We ran a switching path (energies and Berry phases in r2SCAN) on Ba2MoO5 (space group Pna21) and found that its ideal switching field is 2.6 MV/cm.
We ran r2SCAN on Sr<sub>15</sub>SnW<sub>8</sub>O<sub>40</sub> (space group P1, no. 1) and found that its elastic shear modulus is 46 GPa and its elastic modulus (E) is 117 GPa.
We ran r2SCAN on Ca8Au3Si12 (space group Amm2) and found that its average volume per atom is 22 Å³/atom.
We ran HSE06, as a correction to r2SCAN+rVV10 on a Mg<sub>4</sub>MnTe<sub>5</sub>(210) slab (space group I-4, no. 82) (against: CdTe) and found that its ionisation potential at the HSE06 level is 6.10 eV and its E<sub>vac</sub> − E<sub>C</sub> (HSE06) is 3.10 eV.
We ran a learned potential, on slabs that it relaxed and DFT didn't on Pr<sub>2</sub>TeSe<sub>2</sub> (space group I-42d, no. 122) and found that its ⟨γ⟩_Wulff (MLIP-relaxed slabs, not DFT-relaxed) is 0.76 J m⁻², its Wulff area fraction of the main facet family from slabs relaxed with a machine-learning potential but not with DFT is 16 %, its equilibrium morphology flatness from MLFF-optimised slabs without DFT re-optimisation is 1.1, its Wulff shape elongation (MLIP-relaxed slabs, no DFT relaxation) is 1 and its Wulff shape sphericity (MLIP-relaxed slabs, no DFT relaxation) is 0.97.
We ran r2SCAN on SnNb3O6 (space group P63/mcm) and found that its elastic shear modulus is 65 GPa and its elastic modulus (E) is 166 GPa.
We ran r2SCAN on Pm2Zr2O7 (space group Fd-3m) (remark: 4f moments left out) and found that its magnetization M is 0.0 μB per atom.
We ran r2SCAN+rVV10 on MgHg<sub>2</sub>ZnSe<sub>4</sub> (space group I-4, no. 82) and found that its elastic shear modulus is 17 GPa and its elastic modulus (E) is 46 GPa.